Computed values

| crystal | space group | theory | elastic constant C44 [GPa] | Poisson's ratio (Hill average) | longitudinal speed of sound in a polycrystal [km/s] | transverse speed of sound in a polycrystal [km/s] | elastic Debye temperature [K] |
|---|---|---|---|---|---|---|---|
| GaNbO4 | I-4m2 | MACE-MPA-0+D3(BJ) (machine-learned potential) | 38.61 | 0.376 | 6.819 | 3.038 | 439.6 |
| LiCuGa2Se4 | I-42m | PET-OMat-S (machine-learned potential) | 29.92 | 0.292 | 4.102 | 2.224 | 259.6 |